Q: What does r2SCAN+rVV10 give for CdBeSe2 [Pna2_1, #33]?
A: The formation energy is -0.81 eV per atom.

Q: What does DFT-r2SCAN give for KCa2LaF8 [I4/mmm, #139]?
A: The formation energy is -4.10 eV per atom.

Q: What does r2SCAN+rVV10 give for MgCd4TeS4 [I-4, #82]?
A: The formation energy is -0.88 eV per atom.

Q: What does r2SCAN+rVV10 give for SrZnSe2 [Pmn2_1, #31]?
A: The formation energy is -1.47 eV per atom.

Q: What does r2SCAN+rVV10 give for NbPd2Te3 [P21/m]?
A: The formation energy is -0.47 eV per atom.

Task: estimate the r2SCANh result for TiGe2O6 [P42/mnm].
Answer: formation energy -2.31 eV per atom

Task: estimate the DFT-r2SCAN result for delta-TaN [Fm-3m].
Answer: formation energy -0.96 eV per atom
In experiments on TaN (phase not stated), the formation enthalpy is -252.3 kJ/mol (298 K).

Q: What does DFT-r2SCAN give for Rh2MnPb [Fm-3m]?
A: The formation energy is -0.28 eV per atom.

Task: estimate the r2SCAN+rVV10 result for CdPb2Sb2 [R-3m, #166].
Answer: formation energy 0.10 eV per atom

Q: What does DFT-r2SCAN give for UHf4N6 [Cmcm, #63]?
A: The formation energy is -1.88 eV per atom.

Task: estimate the r2SCAN+rVV10 result for Ti2NbO6 [P-31m, #162].
Answer: formation energy -3.16 eV per atom

Task: estimate the r2SCAN+rVV10 result for PbCrO4 (lead chromate) [Pnma, #62].
Answer: formation energy -1.78 eV per atom
Experiment gives PbCrO4 (P21/c) a formation enthalpy of -930.9 kJ/mol (298.15 K).

Task: estimate the DFT-r2SCAN result for MgV2TeO7 [P-1].
Answer: formation energy -2.33 eV per atom

Q: What does r2SCAN+rVV10 give for Rb4MgCl6 [R-3c]?
A: The formation energy is -2.30 eV per atom.

Q: What does DFT-r2SCAN give for PbGe2O6 [P4_2/mnm, #136]?
A: The formation energy is -1.46 eV per atom.

Task: estimate the DFT-r2SCAN result for Nb6Mo5Pt [Immm].
Answer: formation energy -0.23 eV per atom

Q: What does DFT-r2SCAN give for La4Cu2O [I4/mmm]?
A: The formation energy is -0.93 eV per atom.

Task: estimate the DFT-r2SCAN result for Sc4Pd2In5 [Pbam, #55].
Answer: formation energy -0.68 eV per atom

Task: estimate the r2SCAN+rVV10 result for MgHg2Te3 [Imm2, #44].
Answer: formation energy -0.44 eV per atom

Task: estimate the DFT-r2SCAN result for Ti3Zn2O [P4132].
Answer: formation energy -1.16 eV per atom

Q: What does DFT-r2SCAN give for rock-salt barium telluride [Fm-3m, #225]?
A: The formation energy is -2.12 eV per atom.
Measurements on it find a formation enthalpy of -266 kJ/mol (NaCl type (B1), 298 K).

Task: estimate the DFT-r2SCAN result for Ru5CuAl6 [Immm, #71].
Answer: formation energy -0.71 eV per atom

Q: What does DFT-r2SCAN give for Zr4AsTe5 [R-3m, #166]?
A: The formation energy is -1.05 eV per atom.

Task: estimate the r2SCAN+U result for Fe3(P2O7)2 [P21/c].
Answer: formation energy -2.23 eV per atom

Q: What does DFT-r2SCAN give for YInTe2 [R-3m, #166]?
A: The formation energy is -1.16 eV per atom.

Task: estimate the DFT-HSE06 result for LaSnBO5 [P3_1, #144].
Answer: formation energy -2.51 eV per atom

Q: What does optB86b-vdW give for TaBSe [R-3m, #166]?
A: The formation energy is -0.81 eV per atom.

Q: What does DFT-r2SCAN give for Cu8Si [I4/mmm]?
A: The formation energy is -0.03 eV per atom.

Task: estimate the r2SCAN+rVV10 result for NbMo5 [Cmmm, #65].
Answer: formation energy -0.06 eV per atom

Task: estimate the DFT-r2SCAN result for SrPd2As2 [I4/mmm, #139].
Answer: formation energy -0.84 eV per atom

Task: estimate the DFT-r2SCAN result for CuGaSeS [Pmm2].
Answer: formation energy -0.62 eV per atom

Task: estimate the DFT-PBEsol result for TiWCu [P4/nmm, #129].
Answer: formation energy -0.13 eV per atom